TiBrCl (P4/nmm), (1 0 0) facet, 11.0 Å thick by vdW-DF-C09 (remark: doubtful: it includes the strain energy of another functional's geometry) -> surface energy 0.4 J/m²
Al₄GaP₄As (R3m), (11-20) facet, 5.8 Å thick by LDA (remark: doubtful: it includes the strain energy of another functional's geometry) -> surface energy 1.1 J/m²
ordered W₀.₂Mo₀.₈ (Fmmm), (0 1 0) facet, 6.6 Å thick by PET-OMAD-S (machine-learned potential) -> surface energy 3.2 J/m²
NbP (P-6m2), (11-20) surface, 4.9 Å film by r2SCAN -> surface energy 2.4 J/m²